Calculated properties

DFT-HSE06 gives CaZn2O3 (R3m) a total magnetic moment per atom of 0.00 μB per atom.
DFT-r2SCAN gives ordered Hf0.5Ti1.5As (I4mm) a total magnetic moment per atom of 0.00 μB per atom.
r²SCAN+rVV10 predicts that Cs3BiBr6 (P21/c) has a heat of formation of -1.59 eV/atom.
DFT-r2SCAN gives LaF3 (P63/m) a total magnetic moment per atom of 0.00 μB per atom.
derived from perturbation theory for the dielectric response (r²SCAN) predicts that BiSeI (Pnma) has a maximum principal refractive index n_max of 3.37 and an average Bi BEC of 4.19 e.
phonons alone in PBEsol, at 300 K gives LaMgSn (I4/mmm) an electron MFP at 300 K of 5.3 nm.
DFT-r2SCAN predicts that LiCa2Si2 (P4/mbm) has an ω_log (r2SCAN) of 19.9 meV and an electron–phonon coupling constant times mean square phonon energy in r2SCAN of 119 meV².
a constant relaxation time in r²SCAN predicts that kesterite-type Cu2ZnSiTe4 (temperature: 600, doping: 20) has an n-type Seebeck coefficient S (CRTA, n = 10²⁰ cm⁻³, T = 600 K) of -137 μV K⁻¹ and a p-type Seebeck coefficient S (CRTA, p = 10²⁰ cm⁻³, T = 600 K) of 244 μV K⁻¹.
r²SCAN+rVV10 gives matlockite-type CaClF a heat of formation of -3.60 eV/atom.
DFT-r2SCAN predicts that LaScO2S (Amm2) has a total magnetic moment per atom of 0.00 μB per atom.
r²SCAN, of the electrons alone, at long wavelengths predicts that RbTl2Cr3O12 (C2/m) has an optical refractive index of 1.952 and a double refraction of 0.200.
DFT-r2SCAN predicts that Cu2BeHfTe4 (P-42m) has an average volume per atom of 26.7 Å³ per atom.
DFT-r2SCAN gives Sc2Se3 (P-31m) an ε_inf of 8.93, a lowest optical phonon frequency of 85 cm^-1, a max. Gamma-point phonon frequency (incl. LO/TO splitting) of 347 cm^-1, a maximum principal refractive index n_max of 2.99 and a max. principal BEC of Sc of 7.36 e.
DFT-r2SCAN gives Na3Sm2(BO3)3 (Cm) a static dielectric constant ε_0 of 17.0.
DFT-r2SCAN predicts that Bi2Se3 (C2/m) has a total magnetic moment per atom of 0.00 μB per atom.
DFT-r2SCAN predicts that Pr4Sc3Rh5O18 (P21) (no spin) has an average volume per atom of 11.8 Å³ per atom.
DFT-r2SCAN predicts that In3AsS3 (Amm2) has a separation ΔE between the top valence band and the next lower band at the hole band edge of 0.22 eV, a minimum energy separation to the next conduction band for states near the CBM of 0.75 eV, a minimum splitting between the top two valence bands near the VBM of 0.22 eV and a larger of the average electron and hole effective masses of 1.63 m₀.
r²SCAN+rVV10 gives LiAlSnTe4 (I-4) a total magnetic moment per atom of 0.00 μB per atom.
DFT-PBEsol gives La2Cu (P63/mmc) an average volume per atom of 29.6 Å³ per atom.
r²SCAN+D4 gives Hg2WO4 (C2/c) a crystal density of 9.53 g/cm³ and an energy relative to the most stable decomposition products of -24 meV/atom.
r²SCAN, of the electrons alone, at long wavelengths gives Bi2O3 (C2/m) an optical refractive index of 2.567 and a double refraction of 0.373. When Bi2O3 (P21/c) is measured, the refractive index is 2.45 (at 589 nm).
r²SCAN with independent particles and HSE06's gap predicts that NaMg4AlP4 (C2/m) (gap: HSE06, wavelength: 589, thickness: 500) has a difference in optical absorption threshold between polarizations of 0.22 eV, an absorption coefficient at 589 nm of 0.02 per μm, a theoretical maximum solar cell efficiency for a film 500 nm thick of 5.5 % and an independent-particle electronic dielectric constant of 7.30.
RPBE predicts that DyPd2Bi (Fm-3m) (compare: mixture) (remark: 4f levels left out) has a V_0 (RPBE) of 21.53 Å³ per atom and an energy of formation E_f at the RPBE level of -0.724 eV/atom.
vdW-DF-cx predicts that Bi4Po3 (R-3m) has an average volume per atom of 35.3 Å³ per atom.
DFT-r2SCAN gives KLaBi2O6 (R3) a total magnetic moment per atom of 0.00 μB per atom.
r²SCAN+rVV10 gives TlTeO2F (Cm) an average volume per atom of 19.0 Å³ per atom.
DFT-r2SCAN gives TiBeC (P63/mmc) a total magnetic moment per atom of 0.00 μB per atom.
DFT-r2SCAN gives Dy4Ge3Se3S9 (R3c) an average volume per atom of 22.2 Å³ per atom.
phonons alone in r²SCAN, at 300 K gives ThRhSn (P-62m) an electron mean free path λ at 300 K (r2SCAN) of 12.1 nm.
DFT-r2SCAN predicts that SrYS2 (R-3m) has an average volume per atom of 23.8 Å³ per atom.
r²SCAN+rVV10 gives AgAuI2 (I-42d) an average volume per atom of 33.7 Å³ per atom.
DFT-r2SCAN predicts that NaN3 (P-6m2) (remark: without LO-TO splitting) has an ω_max(Γ) of 2204 cm^-1.